Relaxed structures from a DFT study of N at the Σ3 (111)[1-10] symmetric tilt grain boundary (coherent twin) in fcc Ir

They can include metastable forms and reference structures, such as a clean host or a free molecule. Learned potentials proposed many of the starting structures, and made any amorphous part.

A bicrystal and its third vector (Ir144N), relaxed in r2SCAN:
145
Lattice="8.1564 -4.7091 0 8.1564 4.7091 0 0 0 26.7176" pbc="T T T"
Ir 6.117 -3.533 -0.001
Ir 8.836 -3.532 0
Ir 2.04 -1.177 -0.001
Ir 4.759 -1.177 0.001
Ir 7.477 -1.176 -0.001
Ir 10.195 -1.176 -0.001
Ir 12.914 -1.178 0.001
Ir 3.399 1.176 -0.001
Ir 6.117 1.177 -0.001
Ir 8.836 1.178 0.001
Ir 11.555 1.177 -0.001
Ir 7.476 3.532 -0.001
Ir 7.478 -4.316 2.227
Ir 3.399 -1.963 2.229
Ir 6.118 -1.963 2.228
Ir 8.836 -1.964 2.227
Ir 11.555 -1.962 2.228
Ir 2.038 0.393 2.227
Ir 4.758 0.392 2.23
Ir 7.477 0.392 2.23
Ir 10.196 0.392 2.23
Ir 12.914 0.392 2.23
Ir 6.118 2.747 2.23
Ir 8.836 2.747 2.228
Ir 4.759 -2.747 4.439
Ir 7.478 -2.748 4.437
Ir 10.195 -2.748 4.437
Ir 0.68 -0.392 4.437
Ir 3.395 -0.39 4.433
Ir 6.118 -0.394 4.439
Ir 8.836 -0.398 4.433
Ir 11.555 -0.394 4.439
Ir 14.278 -0.39 4.433
Ir 4.757 1.962 4.439
Ir 7.478 1.963 4.439
Ir 10.195 1.962 4.438
Ir 6.114 -3.529 6.661
Ir 8.836 -3.532 6.669
Ir 4.748 -1.172 6.651
Ir 7.473 -1.176 6.661
Ir 10.2 -1.176 6.661
Ir 12.924 -1.172 6.651
Ir 3.402 1.18 6.661
Ir 6.118 1.177 6.665
Ir 8.836 1.166 6.651
Ir 11.555 1.177 6.665
Ir 7.478 3.527 6.661
Ir 10.195 3.527 6.661
Ir 8.836 -1.959 8.886
Ir 6.092 -1.948 8.855
Ir 11.581 -1.948 8.855
Ir 2.042 0.39 8.886
Ir 4.753 0.395 8.891
Ir 7.476 0.386 8.891
Ir 10.196 0.386 8.891
Ir 12.919 0.395 8.891
Ir 15.63 0.391 8.886
Ir 6.122 2.749 8.891
Ir 8.836 2.717 8.855
Ir 11.55 2.749 8.891
Ir 7.292 -2.641 11.045
Ir 10.38 -2.641 11.044
Ir 8.836 4.103 11.044
Ir 3.398 -0.393 11.119
Ir 6.095 -0.363 11.117
Ir 8.836 -0.393 11.119
Ir 11.576 -0.363 11.117
Ir 14.273 -0.393 11.119
Ir 7.461 1.928 11.117
Ir 10.21 1.928 11.117
Ir 4.794 1.965 11.117
Ir 12.877 1.966 11.117
N 8.836 -3.532 11.719
Ir 6.117 -3.531 13.375
Ir 4.752 -1.174 13.369
Ir 7.476 -1.178 13.375
Ir 10.196 -1.178 13.375
Ir 12.919 -1.174 13.369
Ir 3.398 1.178 13.375
Ir 6.117 1.177 13.36
Ir 8.836 1.171 13.369
Ir 11.554 1.177 13.36
Ir 7.477 3.531 13.375
Ir 10.194 3.531 13.375
Ir 8.836 -3.532 13.634
Ir 3.396 -0.391 15.61
Ir 6.118 -0.389 15.616
Ir 8.836 -0.395 15.61
Ir 11.554 -0.389 15.616
Ir 14.276 -0.391 15.61
Ir 4.76 1.959 15.616
Ir 7.473 1.961 15.616
Ir 10.199 1.961 15.616
Ir 12.911 1.959 15.616
Ir 7.446 -2.73 15.661
Ir 10.226 -2.73 15.661
Ir 8.836 4.281 15.661
Ir 3.4 -1.963 17.828
Ir 6.106 -1.956 17.846
Ir 8.836 -1.957 17.836
Ir 11.566 -1.956 17.846
Ir 2.043 0.39 17.836
Ir 4.759 0.391 17.828
Ir 7.476 0.394 17.828
Ir 10.195 0.394 17.828
Ir 12.913 0.391 17.828
Ir 15.629 0.39 17.836
Ir 6.116 2.746 17.828
Ir 8.836 2.734 17.846
Ir 6.117 -3.531 20.056
Ir 8.836 -3.532 20.056
Ir 4.753 -1.175 20.062
Ir 7.475 -1.178 20.056
Ir 10.197 -1.178 20.056
Ir 12.919 -1.175 20.062
Ir 3.399 1.178 20.056
Ir 6.117 1.177 20.056
Ir 8.836 1.171 20.062
Ir 11.555 1.177 20.056
Ir 7.477 3.53 20.056
Ir 10.195 3.531 20.056
Ir 4.757 -2.747 22.281
Ir 7.476 -2.747 22.28
Ir 10.196 -2.747 22.28
Ir 0.68 -0.393 22.28
Ir 3.398 -0.393 22.281
Ir 6.117 -0.392 22.281
Ir 8.836 -0.393 22.281
Ir 11.555 -0.392 22.281
Ir 14.274 -0.392 22.281
Ir 4.759 1.962 22.281
Ir 7.476 1.961 22.281
Ir 10.196 1.961 22.281
Ir 7.478 -4.316 24.488
Ir 3.398 -1.962 24.489
Ir 6.117 -1.962 24.488
Ir 8.836 -1.964 24.489
Ir 11.555 -1.962 24.488
Ir 2.038 0.393 24.489
Ir 4.758 0.392 24.489
Ir 7.477 0.392 24.489
Ir 10.195 0.392 24.489
Ir 12.915 0.392 24.489
Ir 6.117 2.747 24.489
Ir 8.836 2.747 24.488

A bicrystal and its third vector (Ir60N), relaxed in r2SCAN:
61
Lattice="4.0782 2.3546 0.0004 -5.4376 4.7091 -0.0003 0.0024 0.001 26.8352" pbc="T T T"
Ir -2.038 2.746 2.222
Ir 0.679 2.747 2.223
Ir 3.399 2.747 2.218
Ir -3.398 5.101 2.222
Ir -0.68 5.102 2.222
Ir -0.677 1.96 4.428
Ir 2.042 1.964 4.428
Ir -4.759 4.321 4.428
Ir -2.038 4.318 4.434
Ir 0.681 4.318 4.435
Ir -3.407 3.53 6.649
Ir -0.686 3.527 6.65
Ir 0.685 1.182 6.653
Ir 2.039 3.535 6.658
Ir -2.037 5.886 6.658
Ir 3.413 2.757 8.848
Ir 0.685 2.747 8.889
Ir -2.061 2.754 8.865
Ir -3.397 5.108 8.889
Ir -0.686 5.082 8.866
Ir -0.838 2.088 11.082
Ir 2.218 2.067 11.072
Ir -4.73 4.119 11.082
Ir -2.064 4.32 11.143
Ir 0.669 4.296 11.143
N 0.691 1.185 11.787
Ir -3.392 3.53 13.432
Ir -0.68 3.54 13.433
Ir 2.043 3.532 13.442
Ir -2.038 5.892 13.443
Ir 0.685 1.182 13.711
Ir -2.034 4.32 15.71
Ir 0.685 4.32 15.711
Ir -0.699 1.979 15.753
Ir 2.068 1.98 15.75
Ir -4.753 4.293 15.753
Ir 0.684 2.754 17.935
Ir -3.39 5.102 17.934
Ir -2.042 2.757 17.95
Ir 3.41 2.754 17.952
Ir -0.673 5.095 17.95
Ir 0.69 1.182 20.168
Ir -3.399 3.535 20.171
Ir -0.676 3.529 20.172
Ir 2.044 3.534 20.163
Ir -2.034 5.888 20.163
Ir -0.673 1.966 22.392
Ir 2.046 1.965 22.388
Ir -4.75 4.319 22.392
Ir -2.033 4.319 22.391
Ir 0.685 4.319 22.391
Ir -2.032 2.749 24.6
Ir 0.688 2.75 24.599
Ir 3.406 2.75 24.598
Ir -3.391 5.105 24.599
Ir -0.673 5.105 24.6
Ir 0.681 1.177 26.828
Ir -3.397 3.533 26.828
Ir -0.677 3.53 26.829
Ir 2.038 3.532 26.828
Ir -2.038 5.884 26.829

A bicrystal and its third vector (Ir36N), relaxed in r2SCAN:
37
Lattice="4.0782 -2.3546 0.0001 4.0782 2.3546 0 0.0002 -0.0008 27.0051" pbc="T T T"
Ir 3.399 -1.96 2.213
Ir 2.037 0.394 2.213
Ir 4.757 0.393 2.213
Ir 0.679 -0.392 4.422
Ir 3.397 -0.391 4.422
Ir 6.118 -0.391 4.422
Ir 4.758 -1.176 6.622
Ir 2.039 -1.176 6.654
Ir 3.398 1.179 6.654
Ir 3.411 -1.954 8.861
Ir 2.028 0.401 8.861
Ir 4.758 0.38 8.861
Ir 3.261 -0.311 11.106
Ir 6.255 -0.311 11.106
Ir 4.758 1.805 11.106
N 4.758 -1.176 11.932
Ir 2.04 -1.176 13.536
Ir 3.399 1.178 13.542
Ir 4.759 -1.176 13.85
Ir 3.369 -0.374 15.896
Ir 6.148 -0.374 15.896
Ir 4.758 1.928 15.896
Ir 3.407 -1.956 18.107
Ir 2.03 0.398 18.107
Ir 4.758 0.383 18.107
Ir 2.038 -1.177 20.32
Ir 4.757 -1.177 20.344
Ir 3.398 1.178 20.321
Ir 0.679 -0.393 22.553
Ir 3.397 -0.392 22.553
Ir 6.117 -0.392 22.553
Ir 3.399 -1.962 24.761
Ir 2.037 0.393 24.761
Ir 4.757 0.391 24.761
Ir 2.039 -1.177 26.988
Ir 4.757 -1.177 26.989
Ir 3.398 1.178 26.989
